Formula; Space group; Functional; Calculated electronic band gap [eV]
MgPb2Zn2Se5; I-4m2; HISS; 0.94